{"compound": "Mg2Hf2Pt4SbAs3", "space_group": "C2", "method": "DFT (r2SCAN)", "energy of mixing ΔE_mix (reference states: MgHfPt2Sb2 and MgHfPt2As2, both in space group I-42d) [meV per atom]": 12.88}
{"compound": "MgHfPt2SbAs", "space_group": "Fdd2", "method": "mBEEF", "remark": "doubtful: it includes the strain energy of another functional's geometry", "energy of mixing ΔE_mix (reference states: MgHfPt2Sb2 and MgHfPt2As2, both in space group I-42d) [meV per atom]": 16.87}